Crystal, Symmetry, System, Theory, Shear modulus (VRH average) [GPa], E_Hill [GPa], ν_VRH, Longitudinal wave speed c_L in a polycrystal [km/s], S-wave velocity of the polycrystalline material [km/s], Debye temperature Θ_D from the average sound velocity [K]
Pb2SnS3, Immm, relaxed from Immm, SOGGA, 33.22, 84.58, 0.273, 3.877, 2.166, 246.9